Calculated properties

crystal & system & theory & remark & shortest O–Al bond [Å] & longest O–Al bond length [Å] \\
\hline
clean amorphous Al2O3 surface & surface O atom (bonded to 2 Al; 3.7 Å below the adsorbate-free surface's top heavy atom) beside reacted EtOH (split into C2H5O (on Al) and H (on O)), coverage 0.90 per nm² & r2SCAN+rVV10 & one small patch, and a learned potential made the glass; other products may be lower & 1.69 & 1.70 \\